Calculated properties

Ag(100)/MgO/MnO heterostructure by r²SCAN -> E_vac − E_F 2.95 eV, ordering energy 28.0 meV, overlayer stress -0.993 N/m, interfacial work of separation 0.650 J/m^2